YSiO2N (Cmcm) was studied in DFT (r2SCAN), where its m*h,∥c equals 0.66 m_e, its hole mass along the b-axis equals 2.3 m_e and its hole mass along the a-axis equals 3.9 m_e.

Within r2SCAN+U+rVV10, TlFe2Br6Cl2 (P-3, #147) is found to have a hole effective mass mh* in the (001) plane of 14 m_e and a m*h,∥c of 11 m_e.

Within r2SCAN+rVV10, AcPSe (I4mm, #107) is found to have a hole effective mass mh* in the (001) plane of 1.6 m_e.

K2Sc2TeS6 (C2/m, #12) was studied in r2SCAN+rVV10, where its hole mass along the b-axis equals 0.79 m_e, its hole mass along the a-axis equals 1.0 m_e and its effective hole mass along the ab-plane normal equals 12 m_e.

Within DFT (r2SCAN), Cs4La3PuO8 (R-3m, #166) is found to have a m*h,∥c of 27 m_e.

Ti3O5F (P-1, #2) was studied in r2SCAN+U, where its hole mass along an axis tilted 2° from [01−1] equals 2.3 m_e and its hole mass along an axis tilted 17° from [011] equals 4.7 m_e.

Within r2SCAN+rVV10, Na3DyBr6 (R3, #146) is found to have a hole effective mass mh* in the (001) plane of 6.2 m_e and a m*h,∥c of 2.7 m_e.

RbMgRuBr6 (P312, #149) was studied in r2SCAN+rVV10, where its hole effective mass mh* in the (001) plane equals 7.3 m_e and its m*h,∥c equals 9.2 m_e.